Mo2S3Se [Pmm2] (+3.6% biaxial strain in the (010) plane) was studied in GFN1-xTB (tight binding) (remark: doubtful: it relaxed to a cell whose proportions differ from the given one's by over 8%), where its mean electron effective mass equals 0.80 m_e. In₄Te₂SeS [Fmm2] (+1% biaxial strain in the (010) plane) was studied in GGA-PBEsol, where its energy relative to the unstrained cell equals 0.795 meV/atom and its mean in-plane stress, positive in tension equals 0.643 GPa. Cu2O [Pn-3m] (-3% uniaxial strain along [111]) was studied in HSE06+D3(BJ), where its calculated smallest direct gap equals 2.077 eV. Experiment gives unstrained Cu2O (Pn-3m) a band gap of 2.17 eV (0 K). Within PBE+D3(BJ), PtZrTaNbS₈ [P2/m] is found to have a volume of 19.4 Å³/atom. Ag₆CrO₅ [Cmcm] was studied in PBE+U, where its net magnetic moment equals 0.16 μB/atom. LuTiAl2O6 [P4/mmm] was studied in SevenNet-0 (machine-learned potential) (remark: without LO-TO splitting), where its highest zone-center phonon frequency equals 914 cm-1. Ge₂SnTiO₆ [P4/mmm] was studied in mBJ, where its calculated smallest direct gap equals 2.856 eV. Within LAK, Si₅Ge₄Sn [R3m] is found to have a volume of 23.3 Å³/atom. β-Ge3N4 [P63/m] (-1% biaxial strain in the (0001) plane) was studied in BLYP, where its hole mass (harmonic mean over directions) equals 1.794 m_e. TaCu [R-3m] (+2.25% biaxial strain in the (0001) plane) was studied in LAK, where its density of states within about 0.2 eV of the Fermi level equals 0.638 states/eV per atom and its mean Fermi velocity equals 5.295 10⁵ m/s. Within SevenNet-0 (machine-learned potential), HfZrTiN₃ [P3m1] (remark: without LO-TO splitting) is found to have a highest zone-center phonon frequency of 541 cm-1. Ge₂CO₂ [I-4m2] was studied in PBE+D3(BJ) (remark: doubtful), where its hole mass (harmonic mean over directions) equals 0.653 m_e, its shear modulus (Hill average) equals 43.93 GPa, its Young's modulus (Hill average) equals 107.5 GPa and its elastic constant C44 equals 19.23 GPa.